crystal & symmetry & system & functional & remark & result & measured \\
\hline
K2PtC2 & P-3m1 & +4.5% biaxial strain in the (11-20) plane, other dimensions held & PET-OMat-S (machine-learned potential) & - & lowest ω$_{opt}$(Γ) (< 0 if imaginary) 41.06 cm-1 & - \\
SiO$_{2}$ & Cmcm, orthorhombic & - & AM05 & - & E$_{f}$ -2.70 eV atom⁻¹ & SiO2 (alpha, P3121): formation enthalpy -910.94 kJ/mol (298 K) \\
ZnCdTe$_{2}$ & P$\bar{4}$m2, tetragonal & - & PET-OMat-S (machine-learned potential) & - & lowest ω$_{opt}$(Γ) (< 0 if imaginary) 43.61 cm-1 & - \\
PtZnSn$_{2}$ & P$\bar{3}$m1, trigonal & - & DFT-PBE & - & E$_{f}$ -0.27 eV atom⁻¹ & - \\
W$_{4}$S$_{3}$Se$_{5}$ & P3m1, trigonal & P3m1 ordering, 30% unlike pairs & RPBE & doubtful: it includes the strain energy of another functional's geometry & E$_{f}$ -0.52 eV atom⁻¹ & - \\
Zn2PBr & - & sheet & PBE+D3(BJ) & doubtful & ionisation energy 4.09 eV & - \\
L12 Ag$_{3}$In & - & external pressure of 20 GPa & DFT-PBEsol & - & average band velocity magnitude at E$_{F}$ 13.36 10⁵ m/s; direction-averaged ω$_{p}$ 9.018 eV; mean ρ$_{0}$ × λ over crystal directions 8.324 10⁻¹⁶ Ω m² & - \\
WVO$_{4}$ & Pmma, orthorhombic & +1% axial strain in the [100] direction & DFT-PBE & - & near-Fermi-level density of states (DOS, window half-width ≈ 0.4 eV) 0.514 states/eV per atom; spin polarization P close to the Fermi level 30.49 %; largest single-site spin moment (m$_{max}$) 1.407 μ_B; E$_{strained}$ − E$_{unstrained}$ 0.162 meV atom⁻¹; σ (uniaxial, tension positive) 0.307 GPa & - \\
TiGeO$_{4}$ & Cmmm, orthorhombic & external pressure of 5 GPa & DFT-PBEsol & - & bulk modulus 252 GPa & - \\
YScH6O6 & P-6 & - & DFT-PBE & - & atomic volume 8.4 Å³/atom & - \\
YCuSe2 & P21/c & - & PET-OMat-S+D3(BJ) (machine-learned potential) & - & E$_{f}$ -1.25 eV atom⁻¹ & - \\
Ti$_{3}$VSi$_{4}$ & Pmmm, orthorhombic & - & RPBE & - & near-Fermi-level density of states (DOS, window half-width ≈ 0.2 eV) 0.647 states/eV per atom & - \\
TlBiSe$_{2}$ & R$\bar{3}$m, rhombohedral & - & DFT-r2SCAN & - & mass density 7.862 g/cm³; mean distance to the closest neighbouring atom 3.047 Å; a-axis length 4.277 Å; cell parameter along the c axis 22.85 Å; average distance from the Se site to its 6 nearest neighbors 3.125 Å & a = 4.24, c = 22.33 Å (rhombohedral, hexagonal axes) \\
LiOsCa2O6 & Fm-3m & at 3 GPa & PET-OMAD-S (machine-learned potential) & - & atomic volume 10.7 Å³/atom & - \\
Al$_{3}$Sn & C2/m, monoclinic & - & DFT-PBEsol & - & DOS at E$_{F}$ 0.437 states/eV per atom; average band velocity magnitude at E$_{F}$ 11.17 10⁵ m/s & - \\
calcite-type ScBO$_{3}$ & R$\bar{3}$c, rhombohedral & - & DFT-PBE & - & static dielectric constant 15.1 & - \\